Simulation summary

compound & space group & system & method & remark & result \\
\hline
TaMoRuCo4Rh & Amm2 & -3% uniaxial strain along [100] & r²SCAN & - & distance from Mo to its farthest first-shell neighbor 2.733 angstrom; avg. transverse strain ε$_{T}$ 0.835 % \\
trigonal Cu₂UF₆ & P321 & - & r²SCAN & - & V/N 12 Å³ per atom \\
tetragonal CsNa$_{2}$NbSe$_{4}$ & No. 121 & - & HSE & - & V/N 34 Å³ per atom \\
Ge2As2Te5 & P-3m1 & +1.5% uniaxial strain along [0001], other dimensions held & r²SCAN+rVV10 & - & average nearest-neighbour interatomic distance 2.892 angstrom; shortest As–neighbor distance in the first coordination shell 2.832 angstrom; distance from As to its farthest first-shell neighbor 3.024 angstrom \\
fcc xenon & - & - & rVV10 & - & electron effective mass 0.35 m_0 \\
tetragonal NaLi$_{2}$WO$_{4}$ & No. 121 & - & GGA-PBEsol & - & E$_{f}$ -2.0 eV atom⁻¹ \\
cubic LiZrRhGe & No. 216 & - & HSE & - & computed direct band gap 2.625 eV \\
ilmenite-type lithium metaniobate & No. 148 & - & r²SCAN & doubtful & electron effective mass 2.56 m_0 \\
orthorhombic Sc$_{3}$Zn$_{4}$Si$_{4}$ & No. 71 & - & r²SCAN & - & calculated density 4.715 g/cc; average nearest-neighbour interatomic distance 2.531 angstrom; a 3.970 angstrom; length of lattice vector b 6.550 angstrom; unit cell dimension c 13.78 angstrom; average Zn-site bond length (5 nearest neighbors) 2.490 angstrom \\
tetragonal LaZnNb$_{2}$O$_{7}$Cl & No. 123 & - & PET-OMat-S (machine-learned potential) & - & G$_{VRH}$ 47.94 GPa; VRH Young's modulus 128.7 GPa; C11 237.4 GPa; C12 38.30 GPa; C13 108.5 GPa; C33 264.8 GPa \\
tetragonal NaCdPS$_{4}$ & No. 82 & - & SevenNet-0 (machine-learned potential) & - & G$_{VRH}$ 4.14 GPa; VRH Young's modulus 11.68 GPa; C11 29.69 GPa; C12 16.43 GPa; C13 19.83 GPa; C33 25.37 GPa \\
rhombohedral Sc$_{3}$Hf$_{2}$N$_{4}$ & No. 166 & - & optB88-vdW & - & computed electronic band gap 0.0 eV \\